Calculated properties

1. L12 Fe$_3$Pt(111) slab [#221], 6.4 Å film: DFT-PBE magnetic moment 2.2 μB per atom